RPBE on r²SCAN geometries predicts that one impact of a neutral 25 eV Ar atom on Si(100)-(2×1), with one Br on each dimer atom (incident along the normal, aimed at a point 0.1 Å from the highest Si atom, on a line that passes 0.77 Å from Br 2.1 Å above the top and 0.10 Å from Si at the top, slab at 0 K) (remark: not checked against measurements; one trajectory, not a mean) has a reaction energy for initial slab + free projectile → relaxed slab + outgoing species at rest of 3.90 eV.